Simulation summary

We ran HSE06 on BaIr2Cu [R3m] (-3.6% biaxial strain in the (0001) plane) and found that its mean density of states in a window of roughly ±0.2 eV centred on E$_F$ is 0.687 states/eV per atom, its Fermi velocity averaged over the Fermi surface is 3.752 10⁵ m/s, its elastic strain energy is 68.78 meV/atom and its average in-plane stress (tensile positive) is -14.25 GPa.
When B$_2$AsN [P$\bar{4}$m2] (at 8 GPa) is calculated with LDA, the min. optical phonon freq. at Γ (imag. as negative) is 308.2 cm-1.